* HfSnMoS6, freestanding sheet: HSE06@PBE electron affinity (EA) 5.19 eV
* (11-20)-oriented MgCd3Se2Te2 surface (P3m1, trigonal), thickness t = 11.3 Å: GGA-PBEsol electron affinity (EA) 4.13 eV
* PbBr2 (Cmce, orthorhombic), freestanding sheet, 2 layers thick: DFT-LDA electron affinity (EA) 4.66 eV
* WMoO6 (Pm), sheet, 2 layers: HSE06@PBE (remark: doubtful) electron affinity (EA) 6.44 eV
* (10-10)-oriented hexagonal ZnS surface, thickness t = 13.0 Å: DFT-LDA electron affinity (EA) 3.84 eV; vs lab value: ZnS (phase not stated): electron affinity = 3.9 eV (300 K)
* ordered Mg0.5Zn0.5O, (110)-oriented film, approximately 8 Å thick, {100} in cubic notation, with tin replacing the outermost zinc: HSE06@PBE electron affinity (EA) 2.56 eV
* (100)-oriented K2HgO2 surface (I4/mmm, tetragonal), thickness t = 7.8 Å: PBE+D3(BJ) electron affinity (EA) 1.50 eV
* (11-20)-oriented alpha-GeTe surface (R3m, rhombohedral), thickness t = 8.3 Å: optB88-vdW electron affinity (EA) 4.01 eV; vs lab value: GeTe (R3m): electron affinity = 4.2 eV (2e+20 carriers per cm³, from Al-Al2O3-GeTe junction, tunnelling)
* In2Sb2TeSe5, freestanding sheet: HSE (remark: doubtful) electron affinity (EA) 4.90 eV
* SnSi5 (Imm2), (010) surface, 5.9 Å film, hydrogen-capped: r2SCAN+rVV10 electron affinity (EA) 3.15 eV
* InN, (10-10) film, about 12 Å thick, with Ga for the outermost In: GGA-PBE electron affinity (EA) 5.02 eV
* (010)-oriented ordered AlP0.5As0.5 surface (Cm, monoclinic), thickness t = 6.0 Å: PBE+D3 electron affinity (EA) 4.95 eV
* YScInN3 (I4mm), (110) surface, 9.5 Å film: GGA-PBE electron affinity (EA) 3.00 eV
* (100)-oriented ordered In0.6Ga0.4P surface (I-4m2, tetragonal), thickness t = 6.1 Å: GGA-PBE electron affinity (EA) 4.65 eV
* (010)-oriented ordered Sn0.5Ge0.5O2 surface (Cmmm, orthorhombic), thickness t = 9.8 Å: HSE06@PBE electron affinity (EA) 6.06 eV
* Pb4TeSSe2 (P4mm), (110) surface, 9.2 Å film: GGA-PBE electron affinity (EA) 3.87 eV